{"formula": "Ga2 Mg1 Se3 Te1", "sg": "No. 5", "xc": "HSE06", "hole mass (harmonic mean over directions) [m_e]": 0.415}